First-principles data

| compound | symmetry | functional | result |
|---|---|---|---|
| YSc5Rh6 | Cmmm | r2SCAN | per-atom electron population of the occupied Y(4d) states 2.2; occupied Y 4d band center relative to the Fermi level -2.92 eV; per-atom electron population of the occupied Sc(3d) states 1.7; occupied Sc 3d band center relative to the Fermi level -2.69 eV; per-atom electron population of the occupied Rh(4d) states 8.4; occupied Rh 4d band center relative to the Fermi level -2.89 eV |
| orthorhombic Ge2AsTe3 | Immm | r²SCAN+rVV10 | per-atom electron population of the occupied As(4p) states 3.2; occupied As 4p band center relative to the Fermi level -3.83 eV; per-atom electron population of the occupied Te(5s) states 1.8; occupied Te 5s band center relative to the Fermi level -11.86 eV; per-atom electron population of the occupied Te(5p) states 4.0; occupied Te 5p band center relative to the Fermi level -3.66 eV |
| AlW3O8 | P-1 | r²SCAN+U | per-atom electron population of the occupied Al(3p) states 0.6; DOS-weighted average of E − E_VBM over occupied Al 3p states -5.96 eV; per-atom electron population of the occupied W(5d) states 3.5; DOS-weighted average of E − E_VBM over occupied W 5d states -4.25 eV; per-atom electron population of the occupied O(2p) states 5.0; DOS-weighted average of E − E_VBM over occupied O 2p states -4.69 eV |
| orthorhombic SrScAsH2 | Cmcm | r2SCAN | per-atom electron population of the occupied H(1s) states 1.5; occupied H 1s band center relative to the Fermi level -3.84 eV |
| monoclinic MnAsO2At | P2_1/m | r2SCAN | per-atom electron population of the occupied O(2p) states 4.9; DOS-weighted average of E − E_VBM over occupied O 2p states -5.08 eV; per-atom electron population of the occupied At(6p) states 5.4; DOS-weighted average of E − E_VBM over occupied At 6p states -2.17 eV |
| tetragonal Ba2Au3Zn4Bi | P-4m2 | r2SCAN | per-atom electron population of the occupied Ba(5p) states 6.0; occupied Ba 5p band center relative to the Fermi level -13.88 eV; per-atom electron population of the occupied Au(5d) states 9.8; occupied Au 5d band center relative to the Fermi level -4.65 eV; per-atom electron population of the occupied Zn(3d) states 10; occupied Zn 3d band center relative to the Fermi level -7.51 eV |
| monoclinic Ca2YNpN4 | P2/m | r2SCAN | per-atom electron population of the occupied N(2p) states 4.2; DOS-weighted average of E − E_VBM over occupied N 2p states -2.74 eV |
| tetragonal Cs3Cd2Br2Cl5 | I4/mmm | r²SCAN+rVV10 | per-atom electron population of the occupied Cl(3p) states 5.7; DOS-weighted average of E − E_VBM over occupied Cl 3p states -1.31 eV |
| Li2NpSnBr8 | P-1 | r²SCAN+U | per-atom electron population of the occupied Br(4p) states 5.4; DOS-weighted average of E − E_VBM over occupied Br 4p states -2.17 eV |
| orthorhombic NaCrHfO4 | Imma | r²SCAN+U | per-atom electron population of the occupied Cr(3d) states 4.1; DOS-weighted average of E − E_VBM over occupied Cr 3d states -2.06 eV; per-atom electron population of the occupied Hf(5d) states 1.7; DOS-weighted average of E − E_VBM over occupied Hf 5d states -4.12 eV; per-atom electron population of the occupied O(2p) states 5.0; DOS-weighted average of E − E_VBM over occupied O 2p states -3.07 eV |
| rhombohedral YPdAl4Ge2 | R-3m | r2SCAN | per-atom electron population of the occupied Y(4d) states 2.0; occupied Y 4d band center relative to the Fermi level -2.94 eV; per-atom electron population of the occupied Pd(4d) states 9.3; occupied Pd 4d band center relative to the Fermi level -4.77 eV; per-atom electron population of the occupied Al(3p) states 2.0; occupied Al 3p band center relative to the Fermi level -4.03 eV |
| orthorhombic SrSn3Te4 | Cmmm | r²SCAN+rVV10 | per-atom electron population of the occupied Sn(5s) states 1.9; DOS-weighted average of E − E_VBM over occupied Sn 5s states -6.36 eV; per-atom electron population of the occupied Sn(5p) states 1.9; per-atom electron population of the occupied Te(5s) states 1.8; DOS-weighted average of E − E_VBM over occupied Te 5s states -11.44 eV; per-atom electron population of the occupied Te(5p) states 4.6 |
| monoclinic TlCeSn2Br8 | P2/m | r²SCAN+U | per-atom electron population of the occupied Sn(5s) states 2.0; DOS-weighted average of E − E_VBM over occupied Sn 5s states -5.20 eV; per-atom electron population of the occupied Sn(5p) states 1.4; per-atom electron population of the occupied Br(4p) states 5.4; DOS-weighted average of E − E_VBM over occupied Br 4p states -2.23 eV |
| orthorhombic Ce4AmO9 | Imm2 | r²SCAN+U | per-atom electron population of the occupied Am(5f) states 6.2; occupied Am 5f band center relative to the Fermi level -1.04 eV; per-atom electron population of the occupied O(2p) states 4.7; occupied O 2p band center relative to the Fermi level -3.83 eV |
| Mg3ZnSn3 | Cmmm | r2SCAN | per-atom electron population of the occupied Zn(3d) states 10; occupied Zn 3d band center relative to the Fermi level -7.56 eV; per-atom electron population of the occupied Sn(5s) states 1.7; occupied Sn 5s band center relative to the Fermi level -7.23 eV; per-atom electron population of the occupied Sn(5p) states 3.3; occupied Sn 5p band center relative to the Fermi level -2.87 eV |
| orthorhombic Y6CoIr | Pmc2_1 | r2SCAN | per-atom electron population of the occupied Y(4d) states 2.0; occupied Y 4d band center relative to the Fermi level -1.51 eV; per-atom electron population of the occupied Co(3d) states 7.9; occupied Co 3d band center relative to the Fermi level -1.72 eV; per-atom electron population of the occupied Ir(5d) states 8.1; occupied Ir 5d band center relative to the Fermi level -2.85 eV |
| monoclinic Y8Zn2In | C2/m | r2SCAN | per-atom electron population of the occupied In(5p) states 2.7; occupied In 5p band center relative to the Fermi level -1.64 eV |
| tetragonal La2ScSnO | P4/mmm | r2SCAN | per-atom electron population of the occupied La(5d) states 2.2; occupied La 5d band center relative to the Fermi level -2.10 eV; per-atom electron population of the occupied La(4f) states 0.2; occupied La 4f band center relative to the Fermi level -1.87 eV; per-atom electron population of the occupied Sc(3d) states 1.6; occupied Sc 3d band center relative to the Fermi level -1.77 eV |
| orthorhombic K2PbGeO4 | Pmn2_1 | r2SCAN | per-atom electron population of the occupied Ge(4s) states 0.6; DOS-weighted average of E − E_VBM over occupied Ge 4s states -6.54 eV; per-atom electron population of the occupied Ge(4p) states 1.0; DOS-weighted average of E − E_VBM over occupied Ge 4p states -3.44 eV; per-atom electron population of the occupied O(2p) states 5.1; DOS-weighted average of E − E_VBM over occupied O 2p states -1.93 eV |
| triclinic TlYSn2Cl8 | P-1 | r²SCAN+rVV10 | per-atom electron population of the occupied Sn(5p) states 1.4; per-atom electron population of the occupied Cl(3p) states 5.4; DOS-weighted average of E − E_VBM over occupied Cl 3p states -2.35 eV |
| rhombohedral BaAuAl2 | R3m | r2SCAN | per-atom electron population of the occupied Ba(5p) states 6.0; occupied Ba 5p band center relative to the Fermi level -13.87 eV; per-atom electron population of the occupied Au(5d) states 9.6; occupied Au 5d band center relative to the Fermi level -5.53 eV; per-atom electron population of the occupied Al(3p) states 2.6; occupied Al 3p band center relative to the Fermi level -2.78 eV |
| Rb3YAc2S6 | C2/m | r²SCAN+rVV10 | per-atom electron population of the occupied Rb(4p) states 6.0; DOS-weighted average of E − E_VBM over occupied Rb 4p states -9.79 eV; per-atom electron population of the occupied Y(4d) states 1.7; per-atom electron population of the occupied Ac(6d) states 1.8; per-atom electron population of the occupied Ac(5f) states 0.5; DOS-weighted average of E − E_VBM over occupied Ac 5f states -1.97 eV |
| monoclinic BaPb2O2Te | P2_1/m | r²SCAN+rVV10 | per-atom electron population of the occupied Ba(5p) states 5.9; DOS-weighted average of E − E_VBM over occupied Ba 5p states -11.75 eV; per-atom electron population of the occupied Pb(6s) states 1.8; DOS-weighted average of E − E_VBM over occupied Pb 6s states -6.75 eV; per-atom electron population of the occupied Pb(6p) states 1.4; DOS-weighted average of E − E_VBM over occupied Pb 6p states -2.79 eV |
| trigonal SrCaCd2Pb2 | P3m1 | r2SCAN | per-atom electron population of the occupied Cd(4d) states 10; occupied Cd 4d band center relative to the Fermi level -9.64 eV; per-atom electron population of the occupied Pb(6s) states 1.8; occupied Pb 6s band center relative to the Fermi level -9.23 eV; per-atom electron population of the occupied Pb(6p) states 4.1; occupied Pb 6p band center relative to the Fermi level -2.37 eV |